Computed values

crystal, space group, theory, axial thermal expansivity (1/a)(da/dT) at 300 K [ppm/K], α_b (300 K) [ppm/K], axial thermal expansivity α_c at 300 K [ppm/K]
Ba4In2Te2S5, P4/mbm, r2SCAN+rVV10, 18.2, 18.2, 11.3
hexagonal Pd2Ge, P-62m, r2SCAN, 17.2, 17.2, 8.6
D022 Mn3Ge, -, r2SCAN, 14.5, 14.5, 36.0
alpha-cadmium diphosphide, -, r2SCAN, 5.5, 8.3, 6.3
orthorhombic Cu2In2O5, "Pna21, No. 33", r2SCAN, 4.9, 6.0, 6.6
tetragonal BaZnAsF, "P4/nmm, No. 129", r2SCAN, 17.1, 17.1, 14.7
Sr3YRhO6, R-3c, r2SCAN, 13.4, 13.4, 6.9
orthorhombic InGaN2, "Pmc21, No. 26", r2SCAN, 4.7, 4.3, 3.3
rhombohedral iridium(III) fluoride, "R-3c, No. 167", r2SCAN, 7.0, 7.0, 18.5
tetragonal Cu4SiP8, "I41/a, No. 88", r2SCAN, 15.3, 15.3, 5.4
α-strontium orthophosphate, -, r2SCAN, 17.6, 17.6, 11.9
tetragonal YPd2Si2, "I4/mmm, No. 139", r2SCAN, 14.5, 14.5, 2.8
perovskite YTiO3, Pnma, r2SCAN+U, -0.1, 15.7, 13.1
hexagonal Mg4IrPdSi2, "P-6m2, No. 187", r2SCAN, 9.6, 9.6, 15.5
TiVN2, P4/mmm, r2SCAN, 4.1, 4.1, 10.3
Mg3BN3, P4/mmm, r2SCAN, 15.2, 15.2, 4.1